First-principles data

crystal	space group	theory	result
SrZr(BO3)2	R-3	HSE06 hybrid DFT	calculated band gap 6.5 eV
Mn2Pd7Sn3	I4/mmm	r2SCAN meta-GGA	volume 16 Å³/atom
Cu11Mn13O32	R3	r2SCAN+U	density 5.56 g/cm³; energy above competing phases 14 meV/atom
NbPt6Ga	P4/mmm	r2SCAN meta-GGA	volume 15 Å³/atom